{"compound": "bare Ru(0001) versus methylated amorphous SiO2 (a model of SiOCH), with 2.8 Si-CH3 and 1.4 OH per nm²", "system": "initial uptake of (1-ethyl-1,4-cyclohexadiene)(ethylbenzene)ruthenium after the inhibitor bis(dimethylamino)dimethylsilane (100 Pa; a full layer wherever it stays), precursor at 10 Pa", "method": "transition-state theory on optB88-vdW//r2SCAN+rVV10 (no better than guessing on published processes)", "remark": "r2SCAN+rVV10 missed its lab check on sticking probabilities; first steps on ideal surfaces, not a film's selectivity; one patch of a glass that a learned potential made; the limits are for a further step that takes 1 s or no time; the slab may have a lower form; this approach missed its lab check on selectivity; uptake on Ru(0001) is rough; uptake on SiOCH may be too low", "lower limit of the common logarithm of the Ru(0001)-to-SiOCH uptake-rate ratio at 250 °C": -7.7, "lower limit of the common logarithm of the Ru(0001)-to-SiOCH uptake-rate ratio at 350 °C": -6.1, "orders of magnitude by which uptake on Ru(0001) is faster than on SiOCH at 250 °C, upper limit": -5.4, "orders of magnitude by which uptake on Ru(0001) is faster than on SiOCH at 350 °C, upper limit": -2.0}